First-principles data

Formula, Case, Method, Remark, Result
V_O defect in the interface region of SiO2 on GaN(1-100), "2-coordinated site (all Si) in amorphous SiO2, 2.2 Å away from interface 2", HSE06 hybrid DFT, one site in one model, "net spin moment (charge state 0) 0.00 μB; shortest distance across the vacancy, Si-Si (charge state 0) 2.37 Å"
"N vacancy near the Si3N4/Al0.25Ga0.75N interface, polar faces of Al0.25Ga0.75N", "N-face (000-1) Al0.25Ga0.75N/a-Si3N4 interface 2, site 1.4 Å into the Si3N4, bonded to 3 Si", HSE06 hybrid DFT, one site in one model, "net spin moment (charge state 0) 1 μB; shortest distance across the vacancy, Si-Si (charge state 0) 2.38 Å; largest Hirshfeld spin of one atom, on Si (charge state 0) 0.46 μB"
Ni substituting for Se in free-standing monolayer InSe, -, HSE06 hybrid DFT, "the same atoms are lower as another defect; such sites, shapes and spins missed their lab check", "net spin moment (charge -1) 1 μB; distance from the Ni atom to its nearest neighbour, In (charge -1) 2.52 Å; Bader charge of the Ni atom (charge -1) -0.12 e"
Nb on Mo's site in free-standing monolayer MoS2 (2H) under 4% biaxial tension, -, HSE06 hybrid DFT, "such sites, shapes and spins missed their lab check", "net spin moment (charge -1) 0.0 μB; distance from the Nb atom to its nearest neighbour, S (charge -1) 2.47 Å; Bader charge of the Nb atom (charge -1) 1.76 e"
interstitial H near the interface of amorphous HfO2 on amorphous SiO2, "2.3 Å into the amorphous SiO2 from interface 2, bonded to 1 O at charge +1, bonded to 1 Si at charge -1", HSE06 hybrid DFT, one site in one model; its depth differs with its charge, "net spin moment (charge state +1) 0.00 μB; length of the H atom's shortest bond, to O (charge state +1) 0.983 Å; intrinsic atomic orbital (IAO) charge of the H atom (charge state +1) 0.40 e"
an O vacancy with added N near the interface of amorphous HfO2 on amorphous InGa3Zn2O8, 6.3 Å into the amorphous InGa3Zn2O8 from interface 1, HSE06 hybrid DFT, one site in one model, "net spin moment (charge state -1) 0.00 μB; length of the N atom's shortest bond, to Ga (charge state -1) 1.863 Å; intrinsic atomic orbital (IAO) charge of the N atom (charge state -1) -1.05 e"
interstitial hydrogen near the interface between amorphous HfO2 and the underlying amorphous In2O3, "on the a-In2O3 side, 1.7 Å from interface 2, bonds: 1 O at charge +1, 2 In at charge -1", HSE06 hybrid DFT, one site in one model, "net spin moment (charge state +1) 0.00 μB; length of the H atom's shortest bond, to O (charge state +1) 0.994 Å; intrinsic atomic orbital (IAO) charge of the H atom (charge state +1) 0.36 e"
N dangling bond with three Ga back bonds close to the interface of Al2SiO5 on (0001) GaN, "1.2 Å inside GaN from interface 2, Al2SiO5/GaN on the (000-1) N face", HSE06 hybrid DFT, one site in one model, "net spin moment (charge state -1) 0.00 μB; length of the N atom's shortest bond, to Ga (charge state -1) 1.84 Å; intrinsic atomic orbital (IAO) charge of the N atom (charge state -1) -0.91 e"